Calculated properties

The (001) surface plane of YbSi (#63) (5.8 Å film) was studied in r²SCAN+rVV10 (remark: doubtful: it includes the strain energy of another functional's geometry), where its surface energy per unit area equals 1.2 J m-2.